VSe2, 2D sheet / DFT-PBE (remark: doubtful) / maximum site-projected spin moment: 0.682 Bohr magnetons
SnO, 2D sheet / DFT-PBEsol / electron affinity (EA): 2.52 eV
(11-20)-oriented Si3CGe2 surface in #156, t_film = 5.5 Å / DFT-PBEsol / work function φ: 4.84 eV
Mo3NbS4Se4 in #156 / GFN1-xTB (tight binding) / electronic density of states near the Fermi level (within about 0.4 eV): 0.299 states/eV per atom
(110)-oriented Ba2PtH6 surface in #64, t_film = 5.4 Å / DFT-PBEsol / electron affinity (EA): 1.71 eV
AlNbO4 in #36 / DFT-PBE (remark: doubtful: it includes the strain energy of another functional's geometry) / E_f: -2.54 eV atom⁻¹
Cu5Al in #10 / MACE-MPA-0 (machine-learned potential) / arithmetic mean of the Voigt and Reuss shear moduli: 42.95 GPa / VRH Young's modulus: 115.9 GPa
SnGe3Si8 in #1, neutral interstitial O (O_i), pure-element reservoirs, 24-atom supercell / MACE-MPA-0 (machine-learned potential) / defect formation energy: -2.66 eV
CsNbWO6 in #74, neutral O-site vacancy (V_O) (next to 2 Nb), 36-atom host supercell / vdW-DF-cx / maximum site-projected spin moment: 0.363 Bohr magnetons
TaNbN2 in Imm2, O substituting for N (next to 4 Nb and 2 Ta), 1 in 16 / MACE-MPA-0 (machine-learned potential) / substitutional energy: -0.49 eV
(111)-oriented L12 PdAu3 surface in #221, t_film = 4.7 Å / vdW-DF2 / work function φ: 5.65 eV
(100)-oriented HfO2 surface in #29, t_film = 10.5 Å / HSE06@PBE / electron affinity (EA): 2.35 eV [measured: HfO2 (phase not stated): electron affinity 2.5 eV]
(110)-oriented δ-H4NBr surface, t_film = 8.4 Å / PBE0@PBE / ionization potential: 6.78 eV
LiSrSbS3 in P21/c, (010) surface, 12.4 Å film / HSE06@PBE / ionization potential: 5.56 eV
IrCuAl4 in #166 / PET-OMAD-S (machine-learned potential) / volume: 16.3 A^3/atom
ordered WS0.5Se1.5 in #12, 2D sheet, 1 ML / HSE06@PBE (remark: doubtful) / electron affinity (EA): 3.09 eV
(110)-oriented ordered In0.5Al0.5As0.5Sb0.5 surface in #17, t_film = 13.1 Å / DFT-PBE / ionization potential: 4.87 eV
Ge2SiC in #156, Al dopant on a Si site (Al_Si) (next to 4 C), 1 of 8 replaced / DFT-PBEsol / unit-cell parameter a: 3.498 Å / unit-cell edge length c: 12.08 Å / ⟨dNN⟩ (dopant site, 4-fold coordination): 2.135 Å / relative change in volume per atom: 0.074 %
In3Ga2AlN6 in #156, neutral N-site vacancy (V_N) (next to 4 In), 36-atom host supercell / DFT-PBEsol (remark: doubtful: the moment doesn't fit the electron count, so bands are partly filled on this k-mesh) / total spin magnetic moment of the cell: 0.844 Bohr magnetons / maximum site-projected spin moment: 0.075 Bohr magnetons
(11-20)-oriented KO3Br surface in #160, t_film = 6.0 Å / DFT-PBE / calculated lowest direct band-gap energy E_dir: 4.677 eV
(11-20)-oriented SnGeSi surface in #156, H-passivated thin film, t = 8.3 Å / r2SCAN+rVV10 / ionization potential: 4.64 eV
(11-20)-oriented TaWN2 surface in #187, t_film = 8.7 Å / r2SCAN+SOC / electronic density of states near the Fermi level (within about 0.2 eV): 0.333 states/eV per atom
LaH3 in #225 / PET-OMat-S (machine-learned potential) / E_f: -0.61 eV atom⁻¹
(010)-oriented ordered ZnS0.5Se0.5 surface in #26, t_film = 20.2 Å / DFT-PBEsol / electron affinity (EA): 4.02 eV